1. orthorhombic SmCo2In (Pmma): r²SCAN energy above hull 43 meV/atom
2. MnRuP (Pm): r²SCAN energy above hull 250 meV/atom, cohesive energy 4.73 eV/atom, states at Fermi level 0.45 per eV per atom, unenhanced Sommerfeld coefficient 3.15 mJ/(mol K²), density 8.02 g/cm³
3. SmCuCd (P-62m): r²SCAN energy above hull 1 meV/atom
4. hexagonal Sm5Si3C (P63/mcm): r²SCAN energy above hull 65 meV/atom
5. monoclinic Ba3PdBi (P21/m): r2SCAN+rVV10 energy above hull 92 meV/atom, cohesive energy 3.50 eV/atom, states at Fermi level 0.22 per eV per atom, unenhanced Sommerfeld coefficient 2.55 mJ/(mol K²), density 5.74 g/cm³
6. tetragonal Sr5Si2Sb (I4/mcm): r²SCAN energy above hull 0.0 meV/atom, cohesive energy 3.37 eV/atom, formation energy with spin-orbit coupling -0.759 eV/atom
7. LaRuSbO6 (P312): r²SCAN energy above hull 33 meV/atom